Calculated properties

At the DFT-HSE06 level, tin on the silicon site near the SiO₂/Si₃N₄ interface (site with 1 N and 3 O neighbors in amorphous SiO₂, 1.2 Å away from interface 2) (remark: one site in one model; this method missed its lab check) shows a 119Sn isotropic hyperfine interaction at the main spin-bearing atom, charge state -1 of -14859.4 MHz.